Calculated properties

Compound & Symmetry & Case & Functional & Remark & Result \\
\hline
monoclinic O2Zr & - & (Al_Zr + V_O) complex, charge 0, spin 1/2, on the O site with 3 Zr at a mean 2.09 Å, about C1 symmetry, nucleus: O with 3 Zr at 2.05 to 2.15 Å, 4.55 Å from the atom with the most spin & HSE06 & - & isotropic ¹⁷O hyperfine constant A_iso -6.06 MHz; ¹⁷O anisotropic hfi parameter (A∥ − a)/2 -3.51 MHz; eQV_zz/h at the ¹⁷O nucleus 1.90 MHz; EFG asymmetry parameter η 0.23; Voronoi spin population of the atom 0.048 electrons; s-projected spin magnetization within the atom's PAW sphere 0.001 electrons \\
ferroelectric orthorhombic HfO2 & - & (La_Hf + H_i) complex, charge +1, spin 1/2, about C1 symmetry, nucleus: O with 3 Hf at 2.03 to 2.15 Å, 4.54 Å from the atom with the most spin & r²SCAN on HSE06 geometries & a lower, rearranged state exists; the electron may be partly the host's own; in a test radical the isotropic part was over 25% off the all-electron value & isotropic ¹⁷O hyperfine constant A_iso -4.94 MHz; ¹⁷O anisotropic hfi parameter (A∥ − a)/2 -5.33 MHz \\
MgO & Fm-3m, no. 225 & (B_Mg + V_O) complex, charge 0, spin 1/2, about Cs symmetry, nucleus: O with 5 Mg at 1.96 to 2.05 Å, 2.81 Å from the atom with the most spin, mean of 2 alike & DD-PBE0 on HSE06 geometries & - & isotropic ¹⁷O hyperfine constant A_iso -27.9 MHz; ¹⁷O anisotropic hfi parameter (A∥ − a)/2 -4.52 MHz; eQV_zz/h at the ¹⁷O nucleus 1.67 MHz; Voronoi spin population of the atom 0.036 electrons \\
HfO4Zr & Pc, no. 7 & (Sc_Hf + H_i) complex, polar orthorhombic phase, Hf and Zr in alternate (001) planes, charge -1, spin 1/2, about C1 symmetry, nucleus: O with 2 Hf at 2.11 to 2.27 Å and 2 Zr at 2.14 to 2.23 Å, 2.23 Å from the atom with the most spin & HSE06 & this charge is never the stable one & isotropic ¹⁷O hyperfine constant A_iso -11.6 MHz; ¹⁷O anisotropic hfi parameter (A∥ − a)/2 -5.89 MHz; Voronoi spin population of the atom 0.055 electrons; s-projected spin magnetization within the atom's PAW sphere 0.001 electrons; local p-channel spin population (PAW-sphere projection) 0.021 electrons \\
α-Al2O3 & R-3c & Tc on Al's site, charge +3, spin 1/2, about C1 symmetry, nucleus: O with 1 Tc at 1.85 Å and 3 Al at 1.93 to 2.13 Å, 1.85 Å from the atom with the most spin & PBEsol on HSE06 geometries & - & isotropic ¹⁷O hyperfine constant A_iso -1.66 MHz; ¹⁷O anisotropic hfi parameter (A∥ − a)/2 -18.3 MHz; Voronoi spin population of the atom 0.110 electrons \\
β-Ga2O3 & C2/m, no. 12 & (Ge_Ga + Zn_Ga) complex, charge +1, spin 1/2, on the Ga site with 4 O at a mean 1.84 Å and the Ga site with 4 O at a mean 1.84 Å, about C1 symmetry, nucleus: O with 3 Ga at 1.87 to 2.02 Å, 2.41 Å from the atom with the most spin & PBEsol on HSE06 geometries & - & isotropic ¹⁷O hyperfine constant A_iso -33.4 MHz; ¹⁷O anisotropic hfi parameter (A∥ − a)/2 -39.7 MHz; eQV_zz/h at the ¹⁷O nucleus 1.24 MHz; Voronoi spin population of the atom 0.250 electrons \\